Simulation summary

[PBEsol ΔSCF on r²SCAN+rVV10 geometries] bare Si(100), with buckled dimers (p(2×2)), surface Si atom (bonded to 3 Si, and to N of the adsorbate; 0.2 Å below the adsorbate-free surface's top heavy atom) beside the adsorbed product of the step HfCp(NMe2)3 → Hf(C5H5)(NMe2)2* + NMe2*, coverage 0.85 per nm² (remark: its lab check passed, but had no case like this; the product may have lower forms): Si 2p3/2 binding energy (referenced to the vacuum level of the adsorbate-free surface, calibrated to one measured line) = 104.56 eV, Si 2p3/2 BE shift from the substrate signal = 0.22 eV